DFT results

formula  symmetry  case  theory  remark  WF [eV]
Sc$_{2}$TiZn$_{6}$(10$\bar{1}$0) slab  P6/mmm, No. 191  d$_{slab}$ = 19.2 Å  HSE  -  4.19
AuSnBi(110) slab  F$\bar{4}$3m, No. 216  d$_{slab}$ = 7.2 Å  vdW-DF-C09  doubtful: the k-mesh, or the interpolation on it, may be too coarse  4.23
Mg3RhCu2In3  P-62m  (10-10) surface, 6.6 Å film  r²SCAN  doubtful  4.18
BiSb$_{3}$SeTe$_{5}$  -  Mg$_\text{Sb}$ center (site 2 of 3) in a sheet, 1/6 substitution  PBEsol+D3  doubtful  5.26
PtAu$_{3}$  -  slab cut parallel to the (110) plane, t$_{film}$ ≈ 8 Å, surface ∥ parent {100}_cubic, outermost Au → Ag  LDA  -  4.85
SrMg2AuGa  I4mm  (100) surface, 6.6 Å film  LDA  -  3.49
FeCoNi$_{2}$(10$\bar{1}$0) slab  P$\bar{3}$m1, No. 164  d$_{slab}$ = 4.3 Å  GGA-PBEsol  -  5.04
HfRuGa(10$\bar{1}$0) slab  P$\bar{6}$2m, No. 189  d$_{slab}$ = 12.1 Å  r²SCAN  -  4.37
BaYPt2  P4/mmm  (110) surface, 7.5 Å film  HSE  -  2.56
Pd$_{4}$Au(001) slab  Immm, No. 71  d$_{slab}$ = 20.8 Å  vdW-DF-cx  -  5.12
Ba$_{3}$CrN$_{3}$(0001) slab  P6$_{3}$/m, No. 176  d$_{slab}$ = 8.1 Å  GGA-PBEsol  -  2.34
Sr4Sn2Bi5  P2/m  (001) surface, 9.9 Å film  r2SCAN+SOC  -  3.71
CrIrNi  -  (010) film, about 8 Å thick (on the ordered crystal's own axes), with V for the outermost Cr  r²SCAN  -  5.12
Y$_{3}$Pd$_{3}$Ag$_{2}$(10$\bar{1}$1) slab  P6$_{3}$/mcm, No. 193  d$_{slab}$ = 4.4 Å  HSE  -  2.90
AgCu$_{4}$Al$_{2}$(100) slab  I4/mmm, No. 139  d$_{slab}$ = 7.5 Å  r2SCAN+D3(BJ)-ATM  -  4.08
CaNbBi2O8  Cmmm  (010) surface, 3.6 Å film  r2SCAN+D3(BJ)-ATM  -  5.55
HfZrTaS$_{6}$  -  As$_\text{S}$ center (next to 1 Hf and 2 Zr) in a sheet, 1/18 substitution  r²SCAN  -  5.32
LaCoSb$_{2}$(100) slab  P4/nmm, No. 129  d$_{slab}$ = 8.7 Å  HSE  doubtful  3.58
SrCa2Ir  Cmcm  (001) surface, 18.4 Å film  r2SCAN+SOC  -  2.77
Mg2Ir3Zn6  C2/m  (001) surface, 9.5 Å film  r²SCAN  -  3.96
RhPt(10$\bar{1}$1) slab  R$\bar{3}$m, No. 166  d$_{slab}$ = 9.4 Å  HSE  -  5.32
Zr$_{3}$Pd$_{2}$In(110) slab  P4/mmm, No. 123  d$_{slab}$ = 6.6 Å  GGA-PBEsol  -  3.78
CaYPt$_{2}$  -  slab cut parallel to the (110) plane, thickness ≈ 10 Å, indices referred to the ordered cell, Ba substituted for the outermost Ca  r²SCAN  -  2.47
W$_{4}$Ni$_{3}$(010) slab  Cm, No. 8  d$_{slab}$ = 5.3 Å  WC  doubtful: the cells may differ in a second way, such as a distortion that only some of them made, so their differences needn't come from the stated change  3.92